PBE0 run on cubic cadmium sulphide (#216), Te_S center, on 1 of 16 sublattice sites finished: calculated maximum gap around the Fermi energy = 2.598 eV, calculated HOMO-LUMO energy gap ΔEHL = 2.598 eV [measured: undoped CdS (cubic, F-43m): band gap 2.5 eV (298 K)]
HSE06 hybrid DFT run on Br1 Cl3 Cs4 (#65), Se_Cl center (site 2 of 2), on 1 of 12 sublattice sites finished: calculated maximum gap around the Fermi energy = 2.689 eV, calculated HOMO-LUMO energy gap ΔEHL = 1.641 eV, total spin magnetic moment of the cell = 1 μB, maximum spin magnetic moment on a single atom = 0.875 μB
HSE06 hybrid DFT run on GeSi7 (Pmn21) finished: calculated maximum gap around the Fermi energy = 1.108 eV, calculated HOMO-LUMO energy gap ΔEHL = 1.108 eV
HSE06 hybrid DFT run on Cd4STe3 (P-4m2) finished: calculated maximum gap around the Fermi energy = 1.421 eV, calculated HOMO-LUMO energy gap ΔEHL = 1.421 eV
HSE06 hybrid DFT run on In1 Sb1 Se3, nanosheet finished: calculated maximum gap around the Fermi energy = 1.208 eV, calculated HOMO-LUMO energy gap ΔEHL = 1.208 eV
HISS run on La2ScAlO6 (P21/c), Ca substituting for Sc, 1 in 4 finished: calculated maximum gap around the Fermi energy = 6.393 eV, calculated HOMO-LUMO energy gap ΔEHL = 0.056 eV, maximum spin magnetic moment on a single atom = 0.234 μB
vdW-DF-cx run on MgScAlO4 (Imma), neutral F interstitial, 28-atom cell (remark: doubtful) finished: calculated maximum gap around the Fermi energy = 1.861 eV
DFT (PBEsol) run on Cd7 Mg1 Te8 (#121), In_Cd center (site 3 of 3), on 1 of 14 sublattice sites finished: calculated maximum gap around the Fermi energy = 0.651 eV, calculated HOMO-LUMO energy gap ΔEHL = 0.000 eV